DFT results

compound  case  functional  remark  E_t − E_v (+2/0), a-In2O3 [eV]
O vacancy with 2 added F atoms near the amorphous HfO2/amorphous In2O3 interface  0.6 Å into the amorphous In2O3 from interface 1  TASK  one site in one model; the glass itself may hold the carrier; the same calculation in HSE06 missed its lab check  0.10